Calculated properties

AgSnBi2Te4 (P2/m) (at 4 GPa) was studied in r²SCAN, where its d_max from Bi to its first coordination shell equals 3.167 Å and its volume strain εV equals -6.759 %.
Within r²SCAN, Sc8BiSbTe6 (Fmm2) (-1% axial strain in the [010] direction) is found to have a d_max from Bi to its first coordination shell of 2.977 Å and an average transverse strain of 0.402 %.
Sc8AsPBi6 (Immm) (+0.5% biaxial strain in the (100) plane) was studied in r²SCAN, where its d_max from Bi to its first coordination shell equals 3.120 Å and its lattice strain Δd/d0 of the (100) planes equals -0.364 %.
Bi2S3 (Pccn) (+1.6% biaxial strain in the (001) plane) was studied in r²SCAN, where its d_max from Bi to its first coordination shell equals 3.649 Å and its lattice strain Δd/d0 of the (001) planes equals -0.138 %.